TiMn₃RuP₄ (Pnma, no. 62) by r2SCAN+rVV10 → largest local moment 3.43 Bohr magnetons, net magnetization 0.00 T, absolute DOS spin polarization at EF 0.00 %, ferromagnetic stabilization energy relative to the lowest competing magnetic order -78.5 meV per magnetic atom
TiV₂O₄ (Imma, no. 74) by r2SCAN+U → largest local moment 2.14 Bohr magnetons, net magnetization 0.00 T, ferromagnetic stabilization energy relative to the lowest competing magnetic order -179 meV per magnetic atom
Mn₂Pd (Immm, no. 71) by r2SCAN meta-GGA → largest local moment 3.96 Bohr magnetons, net magnetization 0.00 T, absolute DOS spin polarization at EF 0.00 %, ferromagnetic stabilization energy relative to the lowest competing magnetic order -284 meV per magnetic atom
LuCuO₃ (R3c, no. 161) by r2SCAN+U → largest local moment 0.86 Bohr magnetons, net magnetization 0.00 T, ferromagnetic stabilization energy relative to the lowest competing magnetic order -255.2 meV per magnetic atom